Calculated properties

hybrid DFT (HSE06) run on an O vacancy near the interface of amorphous Al2O3 on ZnO(11-20), 5.3 Å into the amorphous Al2O3 from interface 1, at a site bonded to 3 Al (remark: one site in one model; one charge is only metastable; includes a wider rearrangement of the stack; not converged with the cell's size; a lower structure may be missing; this method missed its lab check; includes rebonding) finished: vertical level above valence band of ZnO (charge +1 to +2) = 1.31 eV, relaxation energy after the vertical transition (charge +1 to +2) = 3.18 eV, mass-weighted displacement ΔQ between the charge states (+2/+1) = 13.8 amu^½ Å